Simulation summary

Zn2MnBa (P4/mmm), ISPIN = 1; WC (remark: doubtful: it includes the strain energy of another functional's geometry); energy relative to the ferromagnetic start: 858.7 meV per Mn atom
SrMnO3 (P63/mmc), no spin; RPBE (remark: doubtful: it includes the strain energy of another functional's geometry); energy relative to the ferromagnetic start: 795.9 meV per Mn atom
ordered NaMnP0.5As0.5 (P4mm), AFM, alternating (100) planes; revPBE (remark: doubtful: it includes the strain energy of another functional's geometry); energy relative to the ferromagnetic start: -333.9 meV per Mn atom
Mn2LaGe2 (I4/mmm), AFM, alternating (001) planes; DFT (PBE) (remark: doubtful: it includes the strain energy of another functional's geometry); energy relative to the ferromagnetic start: -21.22 meV per Mn atom
PtMn3Te4 (C2/m), ISPIN = 1; r2SCAN+rVV10 (remark: doubtful: it includes the strain energy of another functional's geometry); energy relative to the ferromagnetic start: 1441 meV per Mn atom
L12 MnPt3 (Pm-3m), AFM, alternating (001) planes; DFT (PBEsol) (remark: doubtful: it includes the strain energy of another functional's geometry); energy relative to the ferromagnetic start: 30.30 meV per Mn atom
antiperovskite GaMn3C, ISPIN = 1; DFT (r2SCAN) (remark: doubtful: it includes the strain energy of another functional's geometry); energy relative to the ferromagnetic start: 488.2 meV per Mn atom
NiAs-type manganese monoantimonide (P6_3/mmc), AFM, alternating (0001) planes; DFT (PBEsol) (remark: doubtful: it includes the strain energy of another functional's geometry); energy relative to the ferromagnetic start: 103.9 meV per Mn atom
MnP2O7 (P6_3/m), ISPIN = 1; DFT (LDA) (remark: doubtful: it includes the strain energy of another functional's geometry); energy relative to the ferromagnetic start: 1476 meV per Mn atom
InMgMn6C2 (Fm-3m), ISPIN = 1; DFT (LDA) (remark: doubtful: it includes the strain energy of another functional's geometry); energy relative to the ferromagnetic start: 102.1 meV per Mn atom
cubic Heusler GaMn3, ISPIN = 1; DFT (LDA) (remark: doubtful: it includes the strain energy of another functional's geometry); energy relative to the ferromagnetic start: -14.52 meV per Mn atom
2H-barium manganese trioxide (P6_3/mmc), ISPIN = 1; DFT (PBE); energy relative to the ferromagnetic start: 692.0 meV per Mn atom
D023 Pd3Mn (I4/mmm), ISPIN = 1; PW91 (remark: doubtful: it includes the strain energy of another functional's geometry); energy relative to the ferromagnetic start: 1618 meV per Mn atom
ZnMn3C (Pm-3m), ISPIN = 1; rSCAN (remark: doubtful: it includes the strain energy of another functional's geometry); energy relative to the ferromagnetic start: 677.2 meV per Mn atom
Mn6AlGaC2 (Fm-3m), no spin; optB88-vdW (remark: doubtful: it includes the strain energy of another functional's geometry); energy relative to the ferromagnetic start: 139.2 meV per Mn atom
LaMnO3 (R-3c), no spin; hybrid DFT (HSE06) (remark: doubtful: it includes the strain energy of another functional's geometry); energy relative to the ferromagnetic start: 2574 meV per Mn atom
manganese tetraboride (Pnnm), ISPIN = 1; DFT (PBEsol) (remark: doubtful: it includes the strain energy of another functional's geometry); energy relative to the ferromagnetic start: 30.13 meV per Mn atom
Mn2LaKO6 (P4/mmm), ISPIN = 1; DFT (r2SCAN) (remark: doubtful: it includes the strain energy of another functional's geometry); energy relative to the ferromagnetic start: 1576 meV per Mn atom
CdMnTe2 (R3m), AFM, alternating (10-11) planes; DFT (PBE) (remark: doubtful: it includes the strain energy of another functional's geometry); energy relative to the ferromagnetic start: -56.25 meV per Mn atom
Mn3S2Se (I-4m2), ISPIN = 1; LAK (remark: doubtful: it includes the strain energy of another functional's geometry); energy relative to the ferromagnetic start: 2595 meV per Mn atom
Y2Mn2O7 (Fd-3m), no spin; DFT (PBEsol); energy relative to the ferromagnetic start: 1207 meV per Mn atom
Cd3Mn2Te5 (R-3m), spins alternating (10-10) planes; DFT (r2SCAN) (remark: doubtful: it includes the strain energy of another functional's geometry); energy relative to the ferromagnetic start: -8.03 meV per Mn atom
Pd2MnSb (P4/mmm), ISPIN = 1; AM05 (remark: doubtful: it includes the strain energy of another functional's geometry); energy relative to the ferromagnetic start: 929.4 meV per Mn atom
Mn2SrBaO5 (Pmc2_1), ISPIN = 1; DFT (PBEsol) (remark: doubtful: it includes the strain energy of another functional's geometry); energy relative to the ferromagnetic start: 1412 meV per Mn atom
SrMn2As2 (P-3m1), no spin; DFT (LDA) (remark: doubtful: it includes the strain energy of another functional's geometry); energy relative to the ferromagnetic start: 104.7 meV per Mn atom
Mn4MgO8 (R-3m), ISPIN = 1; DFT (PBE) (remark: doubtful: it includes the strain energy of another functional's geometry); energy relative to the ferromagnetic start: 902.4 meV per Mn atom
MnZnO2 (P3m1), no spin; PBE+U (remark: doubtful: it includes the strain energy of another functional's geometry); energy relative to the ferromagnetic start: 4328 meV per Mn atom
ordered NaMnP0.25As0.75 (Pmm2), AFM, alternating (100) planes; optB88-vdW (remark: doubtful: it includes the strain energy of another functional's geometry); energy relative to the ferromagnetic start: -243.2 meV per Mn atom
MnLa3Br3 (Pm-3m), ISPIN = 1; DFT (PBE) (remark: doubtful); energy relative to the ferromagnetic start: 299.3 meV per Mn atom
manganese disulphide (Fd-3m), AFM, alternating (001) planes; r2SCAN+rVV10 (remark: doubtful: it includes the strain energy of another functional's geometry); energy relative to the ferromagnetic start: 50.19 meV per Mn atom